## the gas-phase protolysis SiF4 + HCOOH → SiF3OCHO + HF
transition-state theory with Eckart tunneling on PBE0-D3(BJ)//ωB97X-D3(BJ) results
remark: the same calculation in ωB97M-V missed its lab check on rates
log10 of the rate constant in cm³ molecule⁻¹ s⁻¹ (100 °C, high-pressure limit): -20.7
log10 of the rate constant in cm³ molecule⁻¹ s⁻¹ (200 °C, high-pressure limit): -19.3
log10 of the rate constant in cm³ molecule⁻¹ s⁻¹ (300 °C, high-pressure limit): -18.4
log10 of the rate constant in cm³ molecule⁻¹ s⁻¹ (400 °C, high-pressure limit): -17.8

## gas-phase reaction MoOF4 + Si(OH)(CH3)(OSiH3)2 → MoO(OSi(CH3)(OSiH3)2)F3 + HF, second reactant: a molecular model of a silanol beside a methyl; surface modeled: a low-k organosilicate
transition-state theory with Eckart tunneling on PBE0-D3(BJ)//ωB97X-D3(BJ) (ωB97X-V for some structures) results
remark: not checked against measurements
log10 of the rate constant in cm³ molecule⁻¹ s⁻¹ (100 °C, high-pressure limit): -16.2
log10 of the rate constant in cm³ molecule⁻¹ s⁻¹ (200 °C, high-pressure limit): -16.2
log10 of the rate constant in cm³ molecule⁻¹ s⁻¹ (300 °C, high-pressure limit): -16.2
log10 of the rate constant in cm³ molecule⁻¹ s⁻¹ (400 °C, high-pressure limit): -16.1

## gas-phase ligand exchange Ru(Me-amd)2(CO)2 + SiH2Cl2 → Ru(Me-amd)Cl(CO)2 + SiH2ClN(C(CH3)(NCH3))(CH3), Me-amd: N,N'-dimethylacetamidinate
transition-state theory with Eckart tunneling on r²SCAN-D4//ωB97X-D3(BJ) results
remark: not checked against measurements; overstated, as the saddle lies below the reactants
log10 of the rate constant in cm³ molecule⁻¹ s⁻¹ (100 °C, high-pressure limit): -19.6
log10 of the rate constant in cm³ molecule⁻¹ s⁻¹ (200 °C, high-pressure limit): -18.9
log10 of the rate constant in cm³ molecule⁻¹ s⁻¹ (300 °C, high-pressure limit): -18.5
log10 of the rate constant in cm³ molecule⁻¹ s⁻¹ (400 °C, high-pressure limit): -18.1

## gas-phase ligand exchange between TiI4 and BCl3 to form TiClI3 and BCl2I
transition-state theory with Eckart tunneling on PBE0-D3(BJ)//ωB97X-D3(BJ) results
remark: not checked against measurements
log10 of the rate constant in cm³ molecule⁻¹ s⁻¹ (100 °C, high-pressure limit): -21.1
log10 of the rate constant in cm³ molecule⁻¹ s⁻¹ (200 °C, high-pressure limit): -19.6
log10 of the rate constant in cm³ molecule⁻¹ s⁻¹ (300 °C, high-pressure limit): -18.6
log10 of the rate constant in cm³ molecule⁻¹ s⁻¹ (400 °C, high-pressure limit): -17.9

## the gas-phase addition WOCl4 + BH3 → WH(BH2O)Cl4
transition-state theory with Eckart tunneling on PBE0-D3(BJ)//ωB97X-D3(BJ) results
remark: not checked against measurements; may be far slower at low pressure
log10 of the rate constant in cm³ molecule⁻¹ s⁻¹ (100 °C, high-pressure limit): -12.4
log10 of the rate constant in cm³ molecule⁻¹ s⁻¹ (200 °C, high-pressure limit): -12.5
log10 of the rate constant in cm³ molecule⁻¹ s⁻¹ (300 °C, high-pressure limit): -12.5
log10 of the rate constant in cm³ molecule⁻¹ s⁻¹ (400 °C, high-pressure limit): -12.5

## gas-phase ligand exchange Pt(MeCp)(CH3)3 + Al(CH3)2Cl → Pt(MeCp)(CH3)2Cl + Al(CH3)3
transition-state theory with Eckart tunneling on PBE0-D3(BJ)//ωB97X-D3(BJ) results
remark: not checked against measurements
log10 of the rate constant in cm³ molecule⁻¹ s⁻¹ (100 °C, high-pressure limit): -27.1
log10 of the rate constant in cm³ molecule⁻¹ s⁻¹ (200 °C, high-pressure limit): -24.8
log10 of the rate constant in cm³ molecule⁻¹ s⁻¹ (300 °C, high-pressure limit): -23.2
log10 of the rate constant in cm³ molecule⁻¹ s⁻¹ (400 °C, high-pressure limit): -22.1

## the gas-phase silylation AlH(CH3)2 + SiH4 → AlH(SiH3)(CH3) + CH4
transition-state theory with Eckart tunneling on CCSD(T)//ωB97X-D3(BJ) results
remark: not checked against measurements
log10 of the rate constant in cm³ molecule⁻¹ s⁻¹ (100 °C, high-pressure limit): -31.9
log10 of the rate constant in cm³ molecule⁻¹ s⁻¹ (200 °C, high-pressure limit): -27.9
log10 of the rate constant in cm³ molecule⁻¹ s⁻¹ (300 °C, high-pressure limit): -25.2
log10 of the rate constant in cm³ molecule⁻¹ s⁻¹ (400 °C, high-pressure limit): -23.3

## vapor-phase oxidative addition (OA) step Co(CH$_{2}$CHCH$_{2}$)(CO)$_{2}$ + HCl → CoH(CH$_{2}$CHCH$_{2}$)Cl(CO)$_{2}$
transition-state theory with Eckart tunneling on r²SCAN-D4//ωB97X-D3(BJ) results
remark: the same calculation in ωB97M-V missed its lab check on rates; may be far slower at low pressure
log10 of the rate constant in cm³ molecule⁻¹ s⁻¹ (100 °C, high-pressure limit): -15.7
log10 of the rate constant in cm³ molecule⁻¹ s⁻¹ (200 °C, high-pressure limit): -15.2
log10 of the rate constant in cm³ molecule⁻¹ s⁻¹ (300 °C, high-pressure limit): -14.8
log10 of the rate constant in cm³ molecule⁻¹ s⁻¹ (400 °C, high-pressure limit): -14.5

## the gas-phase ligand exchange MoF6 + Al(C2H5)3 → Mo(C2H5)F5 + Al(C2H5)2F
transition-state theory with Eckart tunneling on PBE0-D3(BJ)//ωB97X-D3(BJ) results
remark: not checked against measurements
log10 of the rate constant in cm³ molecule⁻¹ s⁻¹ (100 °C, high-pressure limit): -14.8
log10 of the rate constant in cm³ molecule⁻¹ s⁻¹ (200 °C, high-pressure limit): -14.9
log10 of the rate constant in cm³ molecule⁻¹ s⁻¹ (300 °C, high-pressure limit): -14.9
log10 of the rate constant in cm³ molecule⁻¹ s⁻¹ (400 °C, high-pressure limit): -14.9

## gas-phase reaction CH3C(O)OH + SiF(OSiH3)3 → HF + Si(OSiH3)3(OC(O)(CH3)), second reactant: a molecular model of a fluoride; surface modeled: silica
transition-state theory with Eckart tunneling on r²SCAN-D4//ωB97X-D3(BJ) results
remark: not checked against measurements
log10 of the rate constant in cm³ molecule⁻¹ s⁻¹ (100 °C, high-pressure limit): -22.0
log10 of the rate constant in cm³ molecule⁻¹ s⁻¹ (200 °C, high-pressure limit): -20.7
log10 of the rate constant in cm³ molecule⁻¹ s⁻¹ (300 °C, high-pressure limit): -19.9
log10 of the rate constant in cm³ molecule⁻¹ s⁻¹ (400 °C, high-pressure limit): -19.2

## gas-phase ligand exchange Mo(CH2CHCH2)Cp(CO)2 + AlCl3 → Mo(CH2CHCH2)Cl(CO)2 + AlCpCl2
transition-state theory with Eckart tunneling on ωB97M-V//ωB97X-D3(BJ) results
remark: not checked against measurements; in ωB97M-V at 300 °C it's limited by the products' separation, so only an upper bound
log10 of the rate constant in cm³ molecule⁻¹ s⁻¹ (100 °C, high-pressure limit): -31.6
log10 of the rate constant in cm³ molecule⁻¹ s⁻¹ (200 °C, high-pressure limit): -26.5
log10 of the rate constant in cm³ molecule⁻¹ s⁻¹ (300 °C, high-pressure limit): -23.1
log10 of the rate constant in cm³ molecule⁻¹ s⁻¹ (400 °C, high-pressure limit): -20.8

## gas-phase oxidative addition WCp2 + HCl → WHCp2Cl
transition-state theory with Eckart tunneling on PW6B95-D3(BJ)//ωB97X-D3(BJ) results
remark: the same calculation in ωB97M-V missed its lab check on rates; needs a change of spin, so may be far slower; overstated, as the saddle lies below the reactants; may be far slower at low pressure; strong spin-orbit coupling is left out
log10 of the rate constant in cm³ molecule⁻¹ s⁻¹ (100 °C, triplet path, high-pressure limit): -11.0
log10 of the rate constant in cm³ molecule⁻¹ s⁻¹ (200 °C, triplet path, high-pressure limit): -11.5
log10 of the rate constant in cm³ molecule⁻¹ s⁻¹ (300 °C, triplet path, high-pressure limit): -11.7
log10 of the rate constant in cm³ molecule⁻¹ s⁻¹ (400 °C, triplet path, high-pressure limit): -11.9

## metathesis reaction MoF$_{5}$ + SiH$_{2}$Cl$_{2}$ → MoClF$_{4}$ + SiH$_{2}$ClF in the gas phase
transition-state theory with Eckart tunneling on PBE0-D3(BJ)//ωB97X-D3(BJ) results
remark: not checked against measurements
log10 of the rate constant in cm³ molecule⁻¹ s⁻¹ (100 °C, high-pressure limit): -17.8
log10 of the rate constant in cm³ molecule⁻¹ s⁻¹ (200 °C, high-pressure limit): -17.3
log10 of the rate constant in cm³ molecule⁻¹ s⁻¹ (300 °C, high-pressure limit): -16.9
log10 of the rate constant in cm³ molecule⁻¹ s⁻¹ (400 °C, high-pressure limit): -16.5

## bimolecular gas-phase addition step N$_{2}$H$_{4}$ + MoO$_{2}$Cl$_{2}$ → MoO(NH$_{2}$NH)(OH)Cl$_{2}$
transition-state theory with Eckart tunneling on PBE0-D3(BJ)//ωB97X-D3(BJ) results
remark: not checked against measurements; may be far slower at low pressure
log10 of the rate constant in cm³ molecule⁻¹ s⁻¹ (100 °C, high-pressure limit): -21.9
log10 of the rate constant in cm³ molecule⁻¹ s⁻¹ (200 °C, high-pressure limit): -20.6
log10 of the rate constant in cm³ molecule⁻¹ s⁻¹ (300 °C, high-pressure limit): -19.6
log10 of the rate constant in cm³ molecule⁻¹ s⁻¹ (400 °C, high-pressure limit): -18.9

## metathesis reaction SiH$_{3}$N(CH$_{3}$)$_{2}$ + SiH$_{2}$Cl$_{2}$ → SiH$_{3}$Cl + SiH$_{2}$ClN(CH$_{3}$)$_{2}$ in the gas phase
transition-state theory with Eckart tunneling on CCSD(T)//ωB97X-D3(BJ) results
remark: not checked against measurements
log10 of the rate constant in cm³ molecule⁻¹ s⁻¹ (100 °C, high-pressure limit): -22.2
log10 of the rate constant in cm³ molecule⁻¹ s⁻¹ (200 °C, high-pressure limit): -20.9
log10 of the rate constant in cm³ molecule⁻¹ s⁻¹ (300 °C, high-pressure limit): -20.0
log10 of the rate constant in cm³ molecule⁻¹ s⁻¹ (400 °C, high-pressure limit): -19.3

## gas-phase oxidative addition Rh(MeCp) + NH3 → RhH(MeCp)(NH2)
transition-state theory with Eckart tunneling on PBE0-D3(BJ)//ωB97X-D3(BJ) results
remark: the same calculation in ωB97M-V missed its lab check on rates; needs a change of spin, so may be far slower; may be far slower at low pressure
log10 of the rate constant in cm³ molecule⁻¹ s⁻¹ (100 °C, triplet path, high-pressure limit): -14.2
log10 of the rate constant in cm³ molecule⁻¹ s⁻¹ (200 °C, triplet path, high-pressure limit): -14.0
log10 of the rate constant in cm³ molecule⁻¹ s⁻¹ (300 °C, triplet path, high-pressure limit): -13.8
log10 of the rate constant in cm³ molecule⁻¹ s⁻¹ (400 °C, triplet path, high-pressure limit): -13.7

## the gas-phase ligand exchange Ga(CH3)3 + SiCl4 → Ga(CH3)2Cl + SiCl3CH3
transition-state theory with Eckart tunneling on PW6B95-D3(BJ)//ωB97X-D3(BJ) results
remark: not checked against measurements
log10 of the rate constant in cm³ molecule⁻¹ s⁻¹ (100 °C, high-pressure limit): -29.4
log10 of the rate constant in cm³ molecule⁻¹ s⁻¹ (200 °C, high-pressure limit): -26.4
log10 of the rate constant in cm³ molecule⁻¹ s⁻¹ (300 °C, high-pressure limit): -24.3
log10 of the rate constant in cm³ molecule⁻¹ s⁻¹ (400 °C, high-pressure limit): -22.9

## gas-phase reaction Si(CH3)3(N(CH3)2) + Si(OH)2(OSiH3)2 → Si(CH3)3(OSi(OH)(OSiH3)2) + HN(CH3)2, second reactant: a molecular model of a geminal silanol; surface modeled: silica
transition-state theory with Eckart tunneling on r²SCAN-D4//ωB97X-D3(BJ) results
remark: not checked against measurements
log10 of the rate constant in cm³ molecule⁻¹ s⁻¹ (100 °C, high-pressure limit): -21.2
log10 of the rate constant in cm³ molecule⁻¹ s⁻¹ (200 °C, high-pressure limit): -20.5
log10 of the rate constant in cm³ molecule⁻¹ s⁻¹ (300 °C, high-pressure limit): -20.1
log10 of the rate constant in cm³ molecule⁻¹ s⁻¹ (400 °C, high-pressure limit): -19.7

## bimolecular gas-phase addition step HI + WO$_{2}$Cl$_{2}$ → WO(OH)Cl$_{2}$I
transition-state theory with Eckart tunneling on PBE0-D3(BJ)//ωB97X-D3(BJ) results
remark: not checked against measurements; part of the path wasn't followed, so the barrier may be higher; may be far slower at low pressure
log10 of the rate constant in cm³ molecule⁻¹ s⁻¹ (100 °C, high-pressure limit): -18.1
log10 of the rate constant in cm³ molecule⁻¹ s⁻¹ (200 °C, high-pressure limit): -17.2
log10 of the rate constant in cm³ molecule⁻¹ s⁻¹ (300 °C, high-pressure limit): -16.5
log10 of the rate constant in cm³ molecule⁻¹ s⁻¹ (400 °C, high-pressure limit): -16.1

## gas-phase protolysis MoCp(CO)2(NO) + HCOOH → Mo(HCOO)(CO)2(NO) + CpH
transition-state theory with Eckart tunneling on PBE0-D3(BJ)//ωB97X-D3(BJ) results
remark: the same calculation in ωB97M-V missed its lab check on rates
log10 of the rate constant in cm³ molecule⁻¹ s⁻¹ (100 °C, high-pressure limit): -31.4
log10 of the rate constant in cm³ molecule⁻¹ s⁻¹ (200 °C, high-pressure limit): -28.0
log10 of the rate constant in cm³ molecule⁻¹ s⁻¹ (300 °C, high-pressure limit): -25.7
log10 of the rate constant in cm³ molecule⁻¹ s⁻¹ (400 °C, high-pressure limit): -24.0

## the gas-phase ligand exchange NiCp2 + AlCl3 → NiCpCl + AlCpCl2
transition-state theory with Eckart tunneling on r²SCAN-D4//ωB97X-D3(BJ) results
remark: not checked against measurements; in ωB97M-V at 300 °C it's limited by the products' separation, so only an upper bound; overstated, as the saddle lies below the reactants
log10 of the rate constant in cm³ molecule⁻¹ s⁻¹ (100 °C, high-pressure limit): -17.3
log10 of the rate constant in cm³ molecule⁻¹ s⁻¹ (200 °C, high-pressure limit): -15.4
log10 of the rate constant in cm³ molecule⁻¹ s⁻¹ (300 °C, high-pressure limit): -14.1
log10 of the rate constant in cm³ molecule⁻¹ s⁻¹ (400 °C, high-pressure limit): -13.3

## gas-phase addition Nb((CH3)3CN)(N(CH3)2)3 + SiH4 → NbH(SiH3NC(CH3)3)(N(CH3)2)3
transition-state theory with Eckart tunneling on ωB97M-V//ωB97X-D3(BJ) results
remark: not checked against measurements; may be far slower at low pressure
log10 of the rate constant in cm³ molecule⁻¹ s⁻¹ (100 °C, high-pressure limit): -23.3
log10 of the rate constant in cm³ molecule⁻¹ s⁻¹ (200 °C, high-pressure limit): -21.4
log10 of the rate constant in cm³ molecule⁻¹ s⁻¹ (300 °C, high-pressure limit): -20.1
log10 of the rate constant in cm³ molecule⁻¹ s⁻¹ (400 °C, high-pressure limit): -19.1

## gas-phase formation of SiHCl$_{2}$SiCl$_{3}$ and SiHCl$_{3}$ from SiH$_{2}$Cl$_{2}$ and Si$_{2}$Cl$_{6}$ by silylation
transition-state theory with Eckart tunneling on ωB97M-V//ωB97X-D3(BJ) results
remark: not checked against measurements
log10 of the rate constant in cm³ molecule⁻¹ s⁻¹ (100 °C, high-pressure limit): -53.8
log10 of the rate constant in cm³ molecule⁻¹ s⁻¹ (200 °C, high-pressure limit): -45.6
log10 of the rate constant in cm³ molecule⁻¹ s⁻¹ (300 °C, high-pressure limit): -40.3
log10 of the rate constant in cm³ molecule⁻¹ s⁻¹ (400 °C, high-pressure limit): -36.5

## gas-phase formation of Ta(SiHCl$_{2}$)F$_{4}$ and HF from TaF$_{5}$ and SiH$_{2}$Cl$_{2}$ by silylation
transition-state theory with Eckart tunneling on ωB97M-V//ωB97X-D3(BJ) results
remark: not checked against measurements
log10 of the rate constant in cm³ molecule⁻¹ s⁻¹ (100 °C, high-pressure limit): -39.5
log10 of the rate constant in cm³ molecule⁻¹ s⁻¹ (200 °C, high-pressure limit): -34.2
log10 of the rate constant in cm³ molecule⁻¹ s⁻¹ (300 °C, high-pressure limit): -30.7
log10 of the rate constant in cm³ molecule⁻¹ s⁻¹ (400 °C, high-pressure limit): -28.2